Simulation summary

With HSE06-D3(BJ) on r2SCAN+rVV10 geometries, we obtain for a bilayer of GaSe-type Ga2SSe (Se-Ga-Ga-S from the bottom) on GaSe in AbbA CbbC stacking (sites lettered from the bottom, anions in capitals, strained to a common lattice) (remark: not checked against measurements; sensitive to the layer spacing, which this method didn't relax) an energy vs. the AbbA BaaB stacking of -1.66 meV per unit cell.